Formula & System & Method & Ge-Si Wiberg bond order (bond to the leaving group) & Intrinsic atomic orbital charge on the central Ge [e] & Intrinsic atomic orbital charge on the leaving Si [e] \\
\hline
first intermediate in the cleavage of the Ge–Si bond of the SiGe cluster model Ge(SiH$_{3}$)(OH)$_{2}$-SiH$_{3}$ by OH⁻ in water & 2 further explicit waters, etchant at 1 mol/L, associative path; at this point: adduct & ωB97M-V/SMD//B3LYP-D4 & 0.93 & 0.88 & 0.38 \\